MAX-phase Zr2InN | PBEsol | energy of formation -1.24 eV per atom
GaAl2N3 in P3m1 | WC (remark: doubtful: it includes the strain energy of another functional's geometry) | energy of formation -1.35 eV per atom
Pb2HfTiO6 in Amm2 | MACE-MPA-0 (machine-learned potential) | energy of formation -2.59 eV per atom
SmFeCo3B in P6/mmm | PBE | energy of formation -0.28 eV per atom
ordered PtGe0.5Si0.5 in P21/c | WC | energy of formation -0.58 eV per atom
GeTaCSn in Pmm2 | PW91 (remark: doubtful: it includes the strain energy of another functional's geometry) | energy of formation 0.54 eV per atom
La3Fe2AlO9 in Cmmm | LDA (remark: doubtful: it includes the strain energy of another functional's geometry) | energy of formation -3.01 eV per atom
HfNbSn2S8 in Cm | PBE+D3(BJ) | energy of formation -0.90 eV per atom